Simulation summary

SiF₂CH₃(ads) → CH₃(ads) + SiF₂(ads) on Pt(111) / rev-vdW-DF2 / carbon-silicon distance in the activated complex (bond being broken) 2.02 Å / ν_imag of the transition state (magnitude, slab frozen) 108 cm-1 / q_Bader(ads) at the TS 0.62 e / change in forward activation energy on including zero-point energy -0.04 eV
inward diffusion of C at the TiN(100) surface, 1.4 C atoms per nm², from the lowest-energy adsorption site to the lowest-energy subsurface site at depth ≤ 2.15 Å / BEEF-vdW on rescaled rev-vdW-DF2 geometries (remark: not checked against measurements; run without spin, though it may be magnetic) / overall activation energy (no ZPE) 0.08 eV
5-layer stack of InSe in AbbA BccB CaaC BccB AbbA stacking, atomic planes listed from the bottom, A/B/C for anions and a/b/c for cations / LDA (remark: not checked against measurements; the LDA lacks long-range dispersion) / Eb per interface 10.20 meV Å⁻²
surface reaction Al(C₂H₅)F* → AlF* + C₂H₅* over Al-terminated D0_23-ZrAl₃(110) / rev-vdW-DF2 (remark: this method puts whole depositions too far uphill) / reaction energy E_rxn, non-interacting separate adsorbates 0.55 eV
reaction Al(CH₃)₂Cl* → Al(CH₃)Cl* + CH₃* on Al/Ni-terminated NiAl(110) precovered with 3.2 PF₃ per nm², surface cell area 0.94 nm² / optB88-vdW//rev-vdW-DF2 (remark: the same calculation in rev-vdW-DF2 missed its lab check on clean surfaces' barriers; it may split as it lands) / forward activation barrier from the adsorbed reactant 0.42 eV
near-interface N-Si2 dangling bond in the Si₂N₂O/Si(001) system, 4.7 Å into the amorphous Si2N2O from interface 2, total charge 0, reaction: N• + H2 → N-H + H / HISS (remark: one path at one site in one model; the released atom ends up bonded, not free; not checked against measurements) / FS energy referenced to the separated reactants, neutral dangling bond and gas-phase H₂ -0.32 eV
Si₃N₄/GaN(1-100) interface with a nearby nitrogen vacancy, d = 3.5 Å from interface 2 into a-Si₃N₄, local coordination 3 × Si / HSE06 (remark: one site in one model; one charge is only metastable; this method missed its lab check; includes rebonding) / Franck–Condon (vertical) charge transition level, 0 → +1, above the GaN valence band edge 1.70 eV / E_relax after vertical transition (0 → +1) 1.88 eV / mass-weighted displacement ΔQ between charge states +1 and 0 10.6 amu^½ Å
initially bare HfN(100), after adsorbing 7.4 F per nm², 0.81 nm² cell / r²SCAN+rVV10 (remark: from a provisional projection; r2SCAN+rVV10's magnetism here may be an artefact) / mean ICOHP of the intact Hf–N back bonds before modification, for surface Hf bonded to 1 F of the added atoms -4.08 eV / final-state average ICOHP of the unbroken back bonds to N of surface Hf atoms having 1 added F neighbours -3.55 eV